When As at the Ti position (site 2 of 2) in Ni3Ti-type TiPd3 (1 out of 12) is calculated with GGA-PBEsol, the ΔE_sub is 1.90 eV. When a neutral S vacancy (site 1 of 2) in a sheet of Sn2S3Te (36-atom cell) is calculated with HSE, the calculated maximum bandgap in the neighbourhood of the Fermi energy is 0.663 eV and the calculated HOMO-LUMO energy gap ΔE_HL is 0.663 eV. We ran LDA on a neutral Cl vacancy in Li2HOCl (P4mm) (supercell of 40 atoms) and found that its calculated maximum bandgap in the neighbourhood of the Fermi energy is 3.602 eV and its calculated HOMO-LUMO energy gap ΔE_HL is 0.248 eV. When a neutral Ta vacancy in TaNb4TiC3 (Cm) (36-atom cell) is calculated with BEEF-vdW, the mean density of states in a window of roughly ±0.4 eV centred on E_F is 0.562 states/eV per atom. When MnRuNiAl (F-43m) is calculated with MACE-MPA-0 (machine-learned potential) (remark: without LO-TO splitting), the maximum zone-center phonon frequency (no LO-TO splitting) is 312 cm^-1. We ran r²SCAN on the (001) Nb4GeSe8 surface (F-43m) (slab thickness = 10.4 Å) and found that its electron affinity (EA) is 4.58 eV. We ran SCAN+rVV10 on the (001) TaVSi surface (Pnma) (slab thickness = 11.8 Å) (remark: doubtful: it includes the strain energy of another functional's geometry) and found that its E_surf is 3.22 J/m². We ran HSE12s on a nanosheet of BiSb2GaTe6 (P1) (1L) (remark: doubtful: this k-mesh is coarse for a metal) and found that its ionization potential is 5.54 eV. When the (10-10) surface of V3Mo3Sb2 (R32) (8.1 Å film) is calculated with r2SCAN+SOC, the mean density of states in a window of roughly ±0.2 eV centred on E_F is 0.781 states/eV per atom. When Nb at the Cu position in Cu3N (Pm-3m) (1 out of 24) is calculated with LDA (remark: doubtful: it includes the strain energy of another functional's geometry), the ΔE_sub is 0.88 eV. We ran GGA-PBEsol on the (10-10) Ni5Si surface (P-62m) (slab thickness = 14.7 Å) and found that its E_surf is 2.75 J/m². We ran GGA-PBEsol on Cl at the O position in Cs2KIrO6 (Fm-3m) (1 out of 24) (remark: doubtful) and found that its ΔE_sub is -0.50 eV. We ran HISS on P at the S position (site 2 of 3) in ordered CdS0.6Te0.4 (Cm) (1 out of 9) (remark: doubtful) and found that its calculated maximum bandgap in the neighbourhood of the Fermi energy is 1.500 eV and its highest spin magnetic moment among all atomic sites is 0.086 μ_B. Measurements on CdS0.6Te0.4 (alloy) find an optical gap of 1.54 eV (film, direct allowed transition, Tauc plot). When Ba2SrAg12 (Fmmm) is calculated with GGA-PBEsol, the volume per atom is 23.3 Å³/atom. We ran HSE on BaCaRuAlO6 (F-43m) (remark: not the ground state) and found that its bulk modulus is 185 GPa. We ran r²SCAN on the (100) surface of Ba2Bi2S5 (C2/m) (11.8 Å film) and found that its E_surf is 0.27 J/m².